free pair of neutral zinc and yttrium atoms, ΔE = E_pair − ΣE_atom, lowest electronic state identified by scalar-relativistic LDA (remark: not checked against measurements) -> interatomic potential at 0.6 Å 1035.5 eV, interatomic potential at 0.7 Å 566.1 eV, interatomic potential at 0.8 Å 326.6 eV, interatomic potential at 0.9 Å 199.2 eV, interatomic potential at 1 Å 126.4 eV, interatomic potential at 1.1 Å 82.00 eV
free pair of neutral argon and lutetium atoms, ΔE = E_pair − ΣE_atom, lowest electronic state identified by scalar-relativistic PBE0 (remark: not checked against measurements) -> interatomic potential at 0.7 Å 553.4 eV, interatomic potential at 0.8 Å 340.9 eV, interatomic potential at 0.9 Å 214.4 eV, interatomic potential at 1 Å 138.8 eV, interatomic potential at 1.1 Å 92.71 eV, interatomic potential at 1.2 Å 63.07 eV
free pair of neutral chlorine and selenium atoms, ΔE = E_pair − ΣE_atom, lowest electronic state identified by scalar-relativistic CCSD(T) (remark: not checked against measurements) -> interatomic potential at 0.4 Å 2096.4 eV, interatomic potential at 0.45 Å 1551.1 eV, interatomic potential at 0.5 Å 1143.1 eV, interatomic potential at 0.6 Å 628.0 eV, interatomic potential at 0.7 Å 374.6 eV, interatomic potential at 0.8 Å 239.4 eV
free pair of neutral tellurium and bismuth atoms, ΔE = E_pair − ΣE_atom, lowest electronic state identified by scalar-relativistic PBE0 (remark: not checked against measurements) -> interatomic potential at 0.9 Å 603.7 eV, interatomic potential at 1 Å 384.0 eV, interatomic potential at 1.1 Å 246.9 eV
free pair of neutral phosphorus and xenon atoms, ΔE = E_pair − ΣE_atom, lowest electronic state identified by scalar-relativistic Hartree-Fock (remark: not checked against measurements) -> interatomic potential at 0.6 Å 898.4 eV, interatomic potential at 0.7 Å 547.6 eV, interatomic potential at 0.8 Å 346.8 eV, interatomic potential at 0.9 Å 231.5 eV, interatomic potential at 1 Å 161.1 eV, interatomic potential at 1.1 Å 113.8 eV
free pair of neutral molybdenum and xenon atoms, ΔE = E_pair − ΣE_atom, lowest electronic state identified by scalar-relativistic LDA (remark: not checked against measurements) -> interatomic potential at 0.8 Å 642.3 eV, interatomic potential at 0.9 Å 411.2 eV, interatomic potential at 1 Å 271.8 eV, interatomic potential at 1.1 Å 182.0 eV, interatomic potential at 1.2 Å 122.6 eV, interatomic potential at 1.3 Å 83.84 eV
free pair of neutral tantalum and thallium atoms, ΔE = E_pair − ΣE_atom, lowest electronic state identified by scalar-relativistic ωB97M-V (remark: not checked against measurements) -> interatomic potential at 0.45 Å 7790.2 eV, interatomic potential at 0.5 Å 5447.1 eV, interatomic potential at 0.6 Å 2788.1 eV, interatomic potential at 0.7 Å 1544.4 eV, interatomic potential at 0.8 Å 895.1 eV, interatomic potential at 0.9 Å 537.4 eV
free pair of neutral beryllium and ruthenium atoms, ΔE = E_pair − ΣE_atom, lowest electronic state identified by scalar-relativistic CCSD(T) (remark: not checked against measurements) -> interatomic potential at 0.4 Å 725.1 eV, interatomic potential at 0.45 Å 520.7 eV, interatomic potential at 0.5 Å 383.0 eV, interatomic potential at 0.6 Å 219.5 eV, interatomic potential at 0.7 Å 130.8 eV, interatomic potential at 0.8 Å 78.28 eV
an isolated pair of neutral Pt and Bi atoms, lowest electronic state found, relative to the separate atoms by scalar-relativistic LDA (remark: not checked against measurements) -> interatomic potential at 0.45 Å 8337.5 eV, interatomic potential at 0.5 Å 5811.6 eV, interatomic potential at 0.6 Å 3069.1 eV, interatomic potential at 0.7 Å 1740.5 eV, interatomic potential at 0.8 Å 1026.7 eV, interatomic potential at 0.9 Å 626.3 eV
free pair of neutral fluorine and strontium atoms, ΔE = E_pair − ΣE_atom, lowest electronic state identified by scalar-relativistic ωB97M-V (remark: not checked against measurements) -> interatomic potential at 1.6 Å -1.920 eV, interatomic potential at 1.8 Å -4.574 eV
free pair of neutral tellurium and lanthanum atoms, ΔE = E_pair − ΣE_atom, lowest electronic state identified by scalar-relativistic r2SCAN (remark: not checked against measurements) -> interatomic potential at 0.35 Å 10420.2 eV, interatomic potential at 0.4 Å 7233.5 eV, interatomic potential at 0.45 Å 5170.4 eV, interatomic potential at 0.5 Å 3771.2 eV, interatomic potential at 0.6 Å 2062.2 eV, interatomic potential at 0.7 Å 1241.5 eV
free pair of neutral rhodium and silver atoms, ΔE = E_pair − ΣE_atom, lowest electronic state identified by scalar-relativistic r2SCAN (remark: not checked against measurements) -> interatomic potential at 0.35 Å 8365.2 eV, interatomic potential at 0.4 Å 5731.4 eV, interatomic potential at 0.45 Å 4096.2 eV, interatomic potential at 0.5 Å 3027.1 eV, interatomic potential at 0.6 Å 1728.0 eV, interatomic potential at 0.7 Å 993.0 eV
free pair of neutral potassium and cadmium atoms, ΔE = E_pair − ΣE_atom, lowest electronic state identified by scalar-relativistic ωB97M-V (remark: not checked against measurements) -> interatomic potential at 0.25 Å 9513.1 eV, interatomic potential at 0.3 Å 6353.2 eV, interatomic potential at 0.35 Å 4298.7 eV, interatomic potential at 0.4 Å 3012.0 eV, interatomic potential at 0.45 Å 2182.6 eV, interatomic potential at 0.5 Å 1623.8 eV
free pair of neutral rubidium and hafnium atoms, ΔE = E_pair − ΣE_atom, lowest electronic state identified by scalar-relativistic MP2 (remark: not checked against measurements; lacks spin-orbit coupling, which matters here) -> interatomic potential at 3 Å 0.477 eV
an isolated pair of neutral Mn and Te atoms, lowest electronic state found, relative to the separate atoms by scalar-relativistic MP2 (remark: not checked against measurements; less sure, as one determinant describes the pair poorly) -> interatomic potential at 1.4 Å 30.37 eV
free pair of neutral sodium and molybdenum atoms, ΔE = E_pair − ΣE_atom, lowest electronic state identified by scalar-relativistic CCSD(T) (remark: not checked against measurements) -> interatomic potential at 1.2 Å 38.70 eV, interatomic potential at 1.3 Å 26.21 eV, interatomic potential at 1.4 Å 17.83 eV, interatomic potential at 1.5 Å 12.32 eV, interatomic potential at 1.6 Å 8.545 eV
free pair of neutral scandium and thallium atoms, ΔE = E_pair − ΣE_atom, lowest electronic state identified by scalar-relativistic CCSD(T) (remark: not checked against measurements; lacks spin-orbit coupling, which matters here; less sure, as one determinant describes the pair poorly) -> interatomic potential at 2 Å 4.012 eV
free pair of neutral helium and silver atoms, ΔE = E_pair − ΣE_atom, lowest electronic state identified by scalar-relativistic ωB97M-V (remark: not checked against measurements) -> interatomic potential at 2.2 Å 0.270 eV, interatomic potential at 2.4 Å 0.160 eV, interatomic potential at 2.6 Å 0.095 eV, interatomic potential at 2.8 Å 0.056 eV
an isolated pair of neutral Zn and Pt atoms, lowest electronic state found, relative to the separate atoms by scalar-relativistic PBE0 (remark: not checked against measurements) -> interatomic potential at 0.35 Å 8138.5 eV, interatomic potential at 0.4 Å 5537.0 eV, interatomic potential at 0.45 Å 3899.4 eV, interatomic potential at 0.5 Å 2803.3 eV, interatomic potential at 0.6 Å 1471.2 eV, interatomic potential at 0.7 Å 805.0 eV
free pair of neutral boron and magnesium atoms, ΔE = E_pair − ΣE_atom, lowest electronic state identified by scalar-relativistic Hartree-Fock (remark: not checked against measurements) -> interatomic potential at 0.07 Å 7908.2 eV, interatomic potential at 0.1 Å 4727.0 eV, interatomic potential at 0.125 Å 3324.5 eV, interatomic potential at 0.15 Å 2447.6 eV, interatomic potential at 0.2 Å 1470.0 eV, interatomic potential at 0.25 Å 983.1 eV
free pair of neutral bromine and niobium atoms, ΔE = E_pair − ΣE_atom, lowest electronic state identified by scalar-relativistic PBE0 (remark: not checked against measurements) -> interatomic potential at 1.3 Å 51.29 eV, interatomic potential at 1.4 Å 32.64 eV, interatomic potential at 1.5 Å 20.25 eV, interatomic potential at 1.6 Å 11.96 eV, interatomic potential at 1.8 Å 2.632 eV, interatomic potential at 2 Å -1.727 eV
an isolated pair of neutral C and Ni atoms, lowest electronic state found, relative to the separate atoms by scalar-relativistic PBE0 (remark: not checked against measurements) -> interatomic potential at 1.4 Å -2.333 eV
an isolated pair of neutral He and O atoms, lowest electronic state found, relative to the separate atoms by scalar-relativistic LDA (remark: not checked against measurements) -> interatomic potential at 0.05 Å 3432.0 eV, interatomic potential at 0.07 Å 2214.3 eV, interatomic potential at 0.1 Å 1349.5 eV, interatomic potential at 0.125 Å 968.3 eV, interatomic potential at 0.15 Å 724.2 eV, interatomic potential at 0.2 Å 434.1 eV
an isolated pair of neutral Cl and Lu atoms, lowest electronic state found, relative to the separate atoms by scalar-relativistic MP2 (remark: not checked against measurements) -> interatomic potential at 1.2 Å 52.68 eV, interatomic potential at 1.3 Å 33.49 eV, interatomic potential at 1.4 Å 20.67 eV, interatomic potential at 1.5 Å 11.92 eV, interatomic potential at 1.6 Å 5.823 eV, interatomic potential at 1.8 Å -1.341 eV
free pair of neutral hydrogen and cesium atoms, ΔE = E_pair − ΣE_atom, lowest electronic state identified by scalar-relativistic MP2 (remark: not checked against measurements) -> interatomic potential at 0.05 Å 10209.3 eV, interatomic potential at 0.07 Å 6371.5 eV, interatomic potential at 0.1 Å 3698.8 eV, interatomic potential at 0.125 Å 2567.0 eV, interatomic potential at 0.15 Å 1885.1 eV, interatomic potential at 0.2 Å 1135.0 eV
free pair of neutral calcium and zinc atoms, ΔE = E_pair − ΣE_atom, lowest electronic state identified by scalar-relativistic Hartree-Fock (remark: not checked against measurements) -> interatomic potential at 1.8 Å 7.366 eV, interatomic potential at 2 Å 4.541 eV, interatomic potential at 2.2 Å 2.845 eV, interatomic potential at 2.4 Å 1.849 eV, interatomic potential at 2.6 Å 1.303 eV, interatomic potential at 2.8 Å 0.828 eV
free pair of neutral germanium and krypton atoms, ΔE = E_pair − ΣE_atom, lowest electronic state identified by scalar-relativistic Hartree-Fock (remark: not checked against measurements) -> interatomic potential at 0.6 Å 1057.8 eV, interatomic potential at 0.7 Å 587.6 eV, interatomic potential at 0.8 Å 344.6 eV, interatomic potential at 0.9 Å 215.3 eV, interatomic potential at 1 Å 141.2 eV, interatomic potential at 1.1 Å 95.44 eV
free pair of neutral helium and selenium atoms, ΔE = E_pair − ΣE_atom, lowest electronic state identified by scalar-relativistic CCSD(T) (remark: not checked against measurements) -> interatomic potential at 0.7 Å 56.07 eV, interatomic potential at 0.8 Å 32.93 eV, interatomic potential at 0.9 Å 19.59 eV, interatomic potential at 1 Å 11.88 eV, interatomic potential at 1.1 Å 7.444 eV, interatomic potential at 1.2 Å 4.883 eV
free pair of neutral manganese and tungsten atoms, ΔE = E_pair − ΣE_atom, lowest electronic state identified by scalar-relativistic r2SCAN (remark: not checked against measurements; lacks spin-orbit coupling, which matters here) -> interatomic potential at 1.6 Å 1.871 eV, interatomic potential at 1.8 Å -0.597 eV, interatomic potential at 2 Å -1.348 eV
an isolated pair of neutral Al atoms, lowest electronic state found, relative to the separate atoms by scalar-relativistic PBE0 (remark: not checked against measurements) -> interatomic potential at 0.35 Å 1116.4 eV, interatomic potential at 0.4 Å 815.5 eV, interatomic potential at 0.45 Å 623.0 eV, interatomic potential at 0.5 Å 494.1 eV, interatomic potential at 0.6 Å 290.9 eV, interatomic potential at 0.7 Å 171.1 eV
free pair of neutral strontium and rhenium atoms, ΔE = E_pair − ΣE_atom, lowest electronic state identified by scalar-relativistic CCSD(T) (remark: not checked against measurements; lacks spin-orbit coupling, which matters here) -> interatomic potential at 1.8 Å 6.665 eV, interatomic potential at 2 Å 2.871 eV, interatomic potential at 2.2 Å 1.461 eV, interatomic potential at 2.4 Å 0.994 eV, interatomic potential at 2.6 Å 0.659 eV
an isolated pair of neutral He and Ni atoms, lowest electronic state found, relative to the separate atoms by scalar-relativistic r2SCAN (remark: not checked against measurements) -> interatomic potential at 0.05 Å 11066.2 eV, interatomic potential at 0.07 Å 6963.8 eV, interatomic potential at 0.1 Å 4096.8 eV, interatomic potential at 0.125 Å 2874.8 eV, interatomic potential at 0.15 Å 2114.8 eV, interatomic potential at 0.2 Å 1235.2 eV